CaNiGa4 [Pmma]
functional: GGA-PBEsol
θD^el: 328.9 K

Zr4Si4Te2SeS [I4mm]
functional: r2SCAN meta-GGA
θD^el: 362.0 K

MgZr3Ir2NiGa2 [Amm2]
functional: SevenNet-0 (machine-learned potential)
θD^el: 197.7 K

V3SiC [Pnma]
functional: GGA-PBEsol
θD^el: 730.7 K

Sc6As5Se [C2/m]
functional: r2SCAN meta-GGA
θD^el: 433.3 K

V4Mo2MnFe [Pmm2]
functional: r2SCAN meta-GGA
θD^el: 505.3 K

NaLi2TeF [P4/mmm]
functional: DFT-LDA
θD^el: 358.4 K

Sr3PdAl3Ge2 [P-62m]
functional: HSE06 hybrid DFT
θD^el: 326.0 K

Hf3TaSiC [Aem2]
functional: r2SCAN meta-GGA
θD^el: 401.7 K

Ni2Zr3Ge4 [C2/m]
functional: GGA-PBEsol
θD^el: 362.9 K

Sc2IrCoGa4 [Amm2]
functional: GGA-PBEsol
θD^el: 306.1 K

Hf3Ru4Al [Pmmm]
functional: GGA-PBEsol
θD^el: 376.9 K